DFT results

reaction Ru(C2H5)Cp(CO)2* → Ru(C2H5)(CO)2* + (Cp)* on Ru(0001) precovered with 3.1 C2H5 per nm², 1.59 nm² surface supercell by r2SCAN+rVV10//rev-vdW-DF2 (remark: the same calculation in rev-vdW-DF2 missed its lab check on clean surfaces' barriers; the barrier may be too high, as the path starts above the reactants' lowest state; the path may rise further; any barrier to entering the layer is left out; only an estimate, as no saddle converged) → apparent activation energy relative to the gas-phase reactant -2.41 eV
the reaction Mo(C6H6)2* → Mo(cyclo[CCHCHCHCHCH])(C6H6)* + H* on Mo(110) precovered with 9.1 CO per nm², 1.75 nm² cell by r2SCAN+rVV10//rev-vdW-DF2 (remark: the same calculation in rev-vdW-DF2 missed its lab check on clean surfaces' barriers; the barrier may be too low, as DFT didn't follow the whole path; any barrier to entering the layer is left out; DFT didn't follow the whole path) → apparent activation energy relative to the gas-phase reactant -1.67 eV